Simulation summary

trigonal Fe6BSi2 (P31m), neutral B antisite on the Si site, 27-atom host supercell by r²SCAN => density of states within about 0.4 eV of the Fermi level 0.438 states/eV per atom, spin polarisation near the Fermi level -54.54 %, net spin moment of the cell 40.73 μB, largest spin moment on one atom 2.595 μB
C15 LaIr2 by GGA-PBEsol => density of states within about 0.4 eV of the Fermi level 0.718 states/eV per atom
tetragonal Nb-Pd-Al compound NbPd14Al (P4/mmm), neutral vacancy on the Pd sublattice (site 2 of 5), 32-atom host supercell by GGA-PBEsol => density of states within about 0.4 eV of the Fermi level 1.020 states/eV per atom
trigonal barium calcium iridium oxide Ba3CaIr2O9 (P-3m1), N replacing O (next to 2 Ir), doped with 11.1% nitrogen by HISS => density of states within about 0.4 eV of the Fermi level 0.076 states/eV per atom, spin polarisation near the Fermi level -99.44 %, net spin moment of the cell 1 μB, largest spin moment on one atom 0.232 μB
tetragonal Zn-Ga-Al compound Zn3GaAl12 (P4/mmm), neutral vacancy on the Zn sublattice (site 1 of 2), 32-atom host supercell by EV93 => density of states within about 0.4 eV of the Fermi level 0.393 states/eV per atom
orthorhombic Mg-La-Pt compound Mg2LaPt (Cmcm), In replacing Mg, on 1 of 12 sublattice sites by HSE => density of states within about 0.4 eV of the Fermi level 0.431 states/eV per atom
D0c Pt3Al by optB88-vdW => density of states within about 0.4 eV of the Fermi level 0.516 states/eV per atom
TiAuIn2 (P4/mmm) by r²SCAN+SOC => density of states within about 0.4 eV of the Fermi level 0.525 states/eV per atom
trigonal MoP (molybdenum monophosphide) (P3m1), Zr replacing Mo, on 1 of 18 sublattice sites by r²SCAN => density of states within about 0.4 eV of the Fermi level 0.412 states/eV per atom
half-Heusler MgNiSb (F-43m), In replacing Mg, on 1 of 8 sublattice sites by HSEsol => density of states within about 0.4 eV of the Fermi level 0.333 states/eV per atom
monoclinic Pd-Ag compound Pd4Ag (C2/m), Cu replacing Pd (next to 4 Ag and 8 Pd), on 1 of 28 sublattice sites by GGA-PBEsol (remark: doubtful: it relaxed to a cell whose proportions differ from the given one's by over 8%) => density of states within about 0.4 eV of the Fermi level 1.364 states/eV per atom
delta-FeAl3Si2 (Pbcn), Bi replacing Si, on 1 of 8 sublattice sites by BLYP => density of states within about 0.4 eV of the Fermi level 0.240 states/eV per atom
Ti2Ta2Ru3Cu (R3m), Pt substituting for Cu, 1 in 4 by r²SCAN => density of states within about 0.4 eV of the Fermi level 0.703 states/eV per atom
trigonal Y3GeTe2 (P-3m1), neutral H interstitial defect, 24-atom host supercell by r²SCAN+SOC => density of states within about 0.4 eV of the Fermi level 0.300 states/eV per atom
C38-type manganese aluminum germanide, Ni replacing Ge, doped with 25% nickel by GGA-PBEsol => density of states within about 0.4 eV of the Fermi level 0.541 states/eV per atom, spin polarisation near the Fermi level -6.39 %, net spin moment of the cell 7.997 μB, largest spin moment on one atom 1.987 μB
cubic zirconium indium nitride Zr6In2N (Fm-3m) by SG4 => density of states within about 0.4 eV of the Fermi level 1.002 states/eV per atom